Simulation summary

## YAlO3 (Pnma), (001) surface, 5.2 Å film
HSE results
⟨d_NN⟩: 1.885 Å
film thickness measured between the outermost atomic centers: 4.407 Å
shortest interatomic distance d_min: 1.782 Å